Computed values

[r2SCAN+rVV10] NH2/NH-terminated amorphous Si3N4 (4.3 NH2/nm², 4.3 NH/nm²), reaction Mo(C6H6)2 → Mo(C6H6)* + C6H6 at a full inhibitor layer of acetylacetone (enol) (bound by Hacac + NH2* → C5H7O2* + NH3; 3.4 per nm²), less one molecule per cell,, 1.16 nm² cell (remark: an unconfirmed saddle; one patch of a glass that a learned potential made; the slab has a lower form): Bader partial charge on the reacting N atom in the transition-state structure = -1.60 e, Bader partial charge on the reacting Mo atom in the transition-state structure = 1.30 e